* Sr2Pb4O4Br3Cl (space group P1, no. 1): rev-vdW-DF2 alloy formation enthalpy from the C2/m parent compounds SrPb2O2Cl2 and SrPb2O2Br2 0.943 meV/atom